Computed values

compound, symmetry, system, functional, result
Al7Co2GeMn6, I4mm, middle pair, DFT-r2SCAN, density of states within about 0.4 eV of the Fermi level 0.446 states/eV per atom; spin polarisation near the Fermi level -25.31 %; net spin moment of the cell 31.77 μB; largest spin moment on one atom 2.983 μB
Hf4InMgN2, P-6m2, "neutral nitrogen vacancy defect, 32-atom cell", DFT-PBEsol, density of states within about 0.4 eV of the Fermi level 0.527 states/eV per atom
BGa2Mg3Ru3, P-62m, -, DFT-r2SCAN, density of states within about 0.4 eV of the Fermi level 0.509 states/eV per atom
CCoRh2Sc, P4/mmm, "copper substitutional on rhodium, 1 in 12", r²SCAN+SOC, density of states within about 0.4 eV of the Fermi level 0.426 states/eV per atom
Fe3Ge, Fm-3m, "Sb substituting for Fe (next to 8 Fe), 1 in 24", DFT-PBEsol, density of states within about 0.4 eV of the Fermi level 0.893 states/eV per atom; spin polarisation near the Fermi level 11.19 %; net spin moment of the cell 34.67 μB; largest spin moment on one atom 2.620 μB
U2Cu2As3O, P4/nmm, "Si substituting for As (site 3 of 3), 16.7% Si", SOGGA, density of states within about 0.4 eV of the Fermi level 1.333 states/eV per atom; spin polarisation near the Fermi level 78.08 %; net spin moment of the cell 7.574 μB; largest spin moment on one atom 2.073 μB
CaCu6Al6, C2/m, -, r²SCAN+D3(BJ)-ATM, density of states within about 0.4 eV of the Fermi level 0.263 states/eV per atom
Si2V, P3212, "bismuth substitutional on vanadium, 1 in 9", DFT-HSE06, density of states within about 0.4 eV of the Fermi level 0.286 states/eV per atom